r²SCAN+rVV10 gives the (001) surface of Sm5Ag2Sb [I4/mcm] a surface energy σ of 1.06 J/m².

r²SCAN+rVV10 gives the (010) surface plane of orthorhombic CoTaTe2 [Pmna, #53] a surface energy σ of 0.20 J/m².

r2SCAN gives the (010) surface plane of orthorhombic Hf3O [Cmmm, #65] a surface energy σ of 1.95 J/m².

r2SCAN predicts that the (101) surface plane of triclinic Ag8PbMg16CdGa6S32 [P1, #1] (remark: may be polar) has a surface energy σ of 0.59 J/m².

r2SCAN gives the (102) surface of Be2GaPN4 [I-4] (remark: may be polar) a surface energy σ of 2.49 J/m².

r2SCAN predicts that the (001) surface plane of orthorhombic manganese aluminum (MnAl) [Pmma, #51] has a surface energy σ of 1.63 J/m².

r2SCAN predicts that the (10-13) surface plane of hexagonal Sc3BO2 [P6_3/mmc, #194] has a surface energy σ of 0.44 J/m².

r2SCAN predicts that the (132) surface plane of tetragonal Zr5In12Sn3 [I4/m, #87] has a surface energy σ of 0.88 J/m².